Simulation summary

Calculations on ordered Mg<sub>0.25</sub>Cd<sub>0.75</sub>Te(010) surface (Cm) (11.5 Å thin film) with DFT-r2SCAN yield an ionization energy of 5.7 eV. Calculations on K<sub>2</sub>NiF<sub>6</sub>(110) surface (Fm-3m) (11.4 Å thin film) with MS1 yield an ionization energy of 8.6 eV.